Calculated properties

orthorhombic BCr, shear strain of +1.5% between the [001] and [010] directions by r2SCAN+rVV10 => density of states within about 0.2 eV of the Fermi energy 0.600 states/eV per atom, ⟨vF⟩ 3.634 10⁵ m/s, ΔE vs. the undeformed cell 1.408 meV per atom, shearing stress (τ) 3.664 GPa
CmPt₂ (Fd3̄m, cubic), uniaxially strained by +1% along [111] by HSE06 => density of states within about 0.2 eV of the Fermi energy 0.314 states/eV per atom, spin polarisation in the vicinity of the Fermi level 28.08 %, maximum spin magnetic moment on a single atom 6.933 Bohr magnetons
RuZrWN2 (R3m) by HSE06 => density of states within about 0.2 eV of the Fermi energy 0.277 states/eV per atom
TaRh6Ga (P4/mmm) by PBEsol => density of states within about 0.2 eV of the Fermi energy 0.738 states/eV per atom